Within rev-vdW-DF2, a 3-atom Nb nanocluster on the CH3-capped Si(111) surface, one CH3 per top Si atom (lowest form found, unreacted with the surface) (remark: the same calculation in r2SCAN+rVV10 missed its lab check; rests on an intact structure that is metastable against reacting with the surface; the program warned about an electronic state) is found to have an Eb/n relative to isolated gas-phase atoms (positive = bound) of 3.51 eV.

Within rev-vdW-DF2, an adsorbed Ni5 cluster on otherwise adsorbate-free wurtzite ZnO(10-10) (lowest form found, unreacted with the surface) (remark: the same calculation in r2SCAN+rVV10 missed its lab check; the program warned about an electronic state) is found to have an Eb/n relative to isolated gas-phase atoms (positive = bound) of 3.46 eV.

the Nb_n cluster (n = 3) adsorbed on a 1T-phase SnS2 monolayer (lowest form found, including any reaction with the surface) was studied in rev-vdW-DF2 (remark: the same calculation in r2SCAN+rVV10 missed its lab check; it reacts with the surface, and a lower structure may well be missing; the program warned about an electronic state), where its Eb/n relative to isolated gas-phase atoms (positive = bound) equals 8.08 eV.

Within HSE06+D3(BJ)//r2SCAN+rVV10, a 2-atom Mo cluster on bare rutile TiO2(110) (lowest form found, unreacted with the surface) (remark: the same calculation in r2SCAN+rVV10 missed its lab check; depends on the slab's thickness) is found to have an Eb/n relative to isolated gas-phase atoms (positive = bound) of 3.13 eV.

Nb_6/β-Si3N4(10-10) with surface NH2 and NH densities of 4.5 and 4.5 nm⁻², respectively (lowest form found, unreacted with the surface) was studied in PBEsol (remark: the same calculation in r2SCAN+rVV10 missed its lab check; rests on an intact structure that is metastable against reacting with the surface; the program warned about an electronic state), where its Eb/n relative to isolated gas-phase atoms (positive = bound) equals 5.30 eV.

an adsorbed cobalt cluster of 6 atoms on clean α-MoO3(010) (lowest form found, unreacted with the surface) was studied in HSE06+D3(BJ)//r2SCAN+rVV10 (remark: the same calculation in r2SCAN+rVV10 missed its lab check; an atom lies within the surface; the program warned about an electronic state; the flat form isn't level), where its Eb/n relative to isolated gas-phase atoms (positive = bound) equals 2.81 eV and its fragmentation energy into adsorbed clusters of 4 and 2 atoms equals -1.02 eV.

a 2-atom Ti cluster on bare Ge(100), with buckled dimers (p(2×2)) (lowest form found, including any reaction with the surface) was studied in HSE06+D3(BJ)//r2SCAN+rVV10 (remark: the same calculation in r2SCAN+rVV10 missed its lab check; it reacts with the surface, and a lower structure may well be missing), where its Eb/n relative to isolated gas-phase atoms (positive = bound) equals 4.40 eV.

Within PBEsol, a 6-atom Nb cluster on bare RuAl(110) (lowest form found, unreacted with the surface) (remark: the same calculation in r2SCAN+rVV10 missed its lab check; the program warned about an electronic state) is found to have an Eb/n relative to isolated gas-phase atoms (positive = bound) of 7.25 eV.

Within rev-vdW-DF2, Ni_5 on single-layer MoTe2 (lowest form found, unreacted with the surface) (remark: the same calculation in r2SCAN+rVV10 missed its lab check; an atom lies within the surface; rests on an intact structure that is metastable against reacting with the surface; the program warned about an electronic state) is found to have an Eb/n relative to isolated gas-phase atoms (positive = bound) of 3.37 eV.

Within PBEsol, a 3-atom Nb cluster on TiN(111) terminated by a complete F layer at the positions of the next N layer (lowest form found, including any reaction with the surface) (remark: the same calculation in r2SCAN+rVV10 missed its lab check; it reacts with the surface, and a lower structure may well be missing; the program warned about an electronic state; an idealized termination) is found to have an Eb/n relative to isolated gas-phase atoms (positive = bound) of 5.35 eV.

Within PBEsol, a 6-atom Pt cluster on the bare RuO2(110) surface (lowest form found, unreacted with the surface) (remark: the same calculation in r2SCAN+rVV10 missed its lab check; the program warned about an electronic state; the slab's magnetism may be an artefact) is found to have an Eb/n relative to isolated gas-phase atoms (positive = bound) of 5.17 eV.

Within PBEsol, Nb_5 on Ru(0001) with every fcc hollow filled by H (lowest form found, unreacted with the surface) (remark: the same calculation in r2SCAN+rVV10 missed its lab check; a larger cell may hold a lower, longer shape; rests on an intact structure that is metastable against reacting with the surface; the program warned about an electronic state) is found to have an Eb/n relative to isolated gas-phase atoms (positive = bound) of 6.31 eV.

Within HSE06+D3(BJ)//r2SCAN+rVV10, Ru_6 adsorbed on TMS-functionalized α-cristobalite SiO2(101) (2.4 O-TMS and 2.4 OH groups per nm²) (lowest form found, unreacted with the surface) (remark: the same calculation in r2SCAN+rVV10 missed its lab check; may include a change of the surface itself; an atom lies within the surface; the program warned about an electronic state) is found to have an Eb/n relative to isolated gas-phase atoms (positive = bound) of 2.95 eV.